Computed values

- MnZn2 (Fd-3m): DFT (r2SCAN) atomic volume 14.4 Å³ per atom